Task: estimate the optB88-vdW result for a sheet of Sb2Te3 (P-3m1) (3 layers).
Answer: valence band maximum below the vacuum level 5.06 eV

Q: What does PBEsol give for the (11-20) surface of SrLaAsS (R3m) (6.5 Å film)?
A: The valence band maximum below the vacuum level is 3.47 eV.

Q: What does LDA give for the (010) face of Hg3S2Se (Cmc21, #36) (slab thickness = 10.9 Å)?
A: The valence band maximum below the vacuum level is 5.60 eV.

Task: estimate the HSE06 result for the (11-20) face of CaZnPH (R-3m, #166) (slab thickness = 9.9 Å).
Answer: valence band maximum below the vacuum level 4.46 eV

Q: What does HSEsol give for the (010) face of In2TiF6 (C2/m, #12) (slab thickness = 15.0 Å)?
A: The valence band maximum below the vacuum level is 6.57 eV.

Q: What does vdW-DF3-opt1 give for the (100) face of Ca2CdAsBi (Cmc21, #36) (slab thickness = 8.9 Å)?
A: The valence band maximum below the vacuum level is 3.88 eV.

Q: What does HSE12 give for the neutral Br vacancy in a sheet of scandium oxybromide (24-site supercell)?
A: The valence band maximum below the vacuum level is 4.61 eV.

Task: estimate the HISS result for the (11-20) surface of MgCd4S3Se2 (R3m) (6.3 Å film).
Answer: valence band maximum below the vacuum level 6.66 eV